Calculated properties

With DFT-LDA, we obtain for HfO2:Ti (Pca2₁, Ti on 12.5% of cation sites) (ε = -2% (biaxial), (111) film, Hf28Ti4O64 SQS supercell, uniform P reversal, oxygen moving across the cation planes via a Pbcm structure) (remark: not checked against measurements) a switching barrier of 116.1 meV per formula unit, an energy of the reversed state relative to the start, with the dopants left in place of -3.1 meV per formula unit and a spontaneous polarization (half the charge switched along c) of 65.5 μC/cm².
Calculations on wurtzite-structure ZnO with 4.17% cation-site occupancy by lanthanum and 2.08% charge-compensating metal-site vacancies (zero stress, single Zn45La2O48 SQS, lowest-energy unconstrained switching path found, 48 f.u. reversed) with GGA-PBEsol (remark: not checked against measurements) yield a switching barrier of 47.7 meV per formula unit.
With r²SCAN, we obtain for wurtzite ZnO with Ca on 25% of the cation sites ((0001) film at +1% biaxial strain, one quasi-random Zn36Ca12O48 cell, lowest unconstrained path found for polarization reversal in 48 formula units) (remark: not checked against measurements) a switching barrier of 39.7 meV per formula unit.
With r²SCAN, we obtain for wurtzite AlN with P on 2.08% of the anion sites (stress-free, Al48PN47 cell, uniform polarization reversal through the layered hexagonal structure) (remark: not checked against measurements) a switching barrier of 254.4 meV per formula unit, an energy of the reversed state relative to the start, with the dopants left in place of 0.0 meV per formula unit and a spontaneous polarization (half the charge switched along c) of 133.3 μC/cm².
With HSE06 on r²SCAN+rVV10 geometries, we obtain for polar orthorhombic (Pca21) HfO2 with Nd on 6.25% of the cation sites and compensating vacancies on 1.56% of the O sites ((001) film at 0% biaxial strain, one quasi-random Hf30Nd2O63 cell, uniform polarization reversal through the tetragonal structure) (remark: not checked against measurements; the tetragonal structure is distorted) a switching barrier of 60.6 meV per formula unit.
With GGA-PBEsol, we obtain for the wurtzite polymorph of AlN with P substituting for 4.17 of every 100 anions (free of stress, Al48P2N46 per cell, coherent 180° polarization switching through the hexagonal layered form) (remark: not checked against measurements) a switching barrier of 254.8 meV per formula unit, an energy of the reversed state relative to the start, with the dopants left in place of 0.0 meV per formula unit and a spontaneous polarization (half the charge switched along c) of 129.6 μC/cm².
Calculations on wurtzite GaN with Sr on 8.33% of the cation sites and Ge on 8.33% of the cation sites (stress-free, one quasi-random Ga40Sr4Ge4N48 cell, uniform polarization reversal through the layered hexagonal structure) with GGA-PBEsol (remark: not checked against measurements) yield a switching barrier of 422.3 meV per formula unit, an energy of the reversed state relative to the start, with the dopants left in place of 3.5 meV per formula unit and a spontaneous polarization (half the charge switched along c) of 129.2 μC/cm².
With HSE06 on r²SCAN+rVV10 geometries, we obtain for Mg/Si co-substituted wurtzite AlN with cation-site fractions of 16.7% Mg and 16.7% Si ((0001) thin film, in-plane biaxial strain -3%, one Al32Mg8Si8N48 quasirandom supercell, homogeneous ferroelectric switching along the path through the planar h-BN-like configuration) (remark: not checked against measurements) a switching barrier of 643.0 meV per formula unit.
With r²SCAN+rVV10, we obtain for Ca/Sn co-substituted wurtzite GaN with cation-site fractions of 4.17% Ca and 4.17% Sn (stress-free, one Ga44Ca2Sn2N48 SQS, homogeneous ferroelectric reversal along the path through the layered-hexagonal nonpolar reference) (remark: not checked against measurements) a switching barrier of 441.1 meV per formula unit, an energy of the reversed state relative to the start, with the dopants left in place of 2.0 meV per formula unit and a spontaneous polarization (half the charge switched along c) of 130.4 μC/cm².
Calculations on polar orthorhombic (Pca21) ZrO2 with Si on 3.12% of the cation sites and Ce on 3.12% of the cation sites (0 GPa, one Zr30SiCeO64 quasirandom supercell, spatially uniform +P to −P switching, cross-plane oxygen motion through Pbcm) with r²SCAN+rVV10 (remark: not checked against measurements) yield a switching barrier of 138.0 meV per formula unit, an energy of the reversed state relative to the start, with the dopants left in place of 0.5 meV per formula unit and a spontaneous polarization (half the charge switched along c) of 73.6 μC/cm².
With GGA-PBEsol, we obtain for wurtzite-structure Al0.75Sc0.25N with 6.25% cation-site occupancy by silicon and 2.08% charge-compensating metal-site vacancies ((0001) thin film, in-plane biaxial strain 0%, one Al32Sc12Si3N48 quasirandom supercell, homogeneous ferroelectric switching along the path through the planar h-BN-like configuration) (remark: not checked against measurements) a switching barrier of 244.7 meV per formula unit, an energy of the reversed state relative to the start, with the dopants left in place of -1.3 meV per formula unit and a spontaneous polarization (half the charge switched along c) of 115.4 μC/cm².
Calculations on polar Pca2₁ Hf0.75Zr0.25O2 containing Mg on 6.25% of cation sites together with compensating O-site vacancies on 3.12% of O sites (0 GPa, one Hf23Zr7Mg2O62 quasirandom supercell, spatially uniform +P to −P switching, cross-plane oxygen motion through Pbcm) with HSE06 on r²SCAN+rVV10 geometries (remark: not checked against measurements) yield a switching barrier of 184.5 meV per formula unit.
With r²SCAN, we obtain for Pca2₁ Hf0.5Zr0.5O2:N (3.12% anion-site substitution, 1.56% of O sites vacant for charge compensation) ((111) layer under equibiaxial strain of +2%, one Hf16Zr16O61N2 special quasi-random cell, domain-wall-free switching with interchange of spacer and polar sublayers) (remark: not checked against measurements) a switching barrier of 39.7 meV per formula unit, an energy of the reversed state relative to the start, with the dopants left in place of 24.6 meV per formula unit and a spontaneous polarization (half the charge switched along c) of 42.5 μC/cm².
With HSE06 on r²SCAN+rVV10 geometries, we obtain for polar orthorhombic (Pca21) HfO2 with Mg on 6.25% of the cation sites and compensating vacancies on 3.12% of the O sites ((111) film at -2% biaxial strain, one quasi-random Hf30Mg2O62 cell, uniform polarization reversal through the tetragonal structure) (remark: not checked against measurements; the tetragonal structure is distorted) a switching barrier of 32.5 meV per formula unit.
Calculations on HfO2:Sn (Pca2₁, Sn on 6.25% of cation sites) ((001) layer under equibiaxial strain of +2%, one Hf30Sn2O64 special quasi-random cell, domain-wall-free switching with interchange of spacer and polar sublayers) with GGA-PBEsol (remark: not checked against measurements) yield a switching barrier of 10.1 meV per formula unit, an energy of the reversed state relative to the start, with the dopants left in place of 0.0 meV per formula unit and a spontaneous polarization (half the charge switched along c) of 43.9 μC/cm².
With DFT-LDA, we obtain for wurtzite ZnO with Cd on 8.33% of the cation sites ((0001) film at +3% biaxial strain, one quasi-random Zn44Cd4O48 cell, lowest unconstrained path found for polarization reversal in 48 formula units) (remark: not checked against measurements) a switching barrier of 49.3 meV per formula unit.